Calculated properties

The Zr_i (q = 0) defect in AlSn2Zr5 in No. 15 (32-site supercell, all Δμ = 0 relative to the elemental phases) was studied in PBEsol, where its E_form equals 3.43 eV.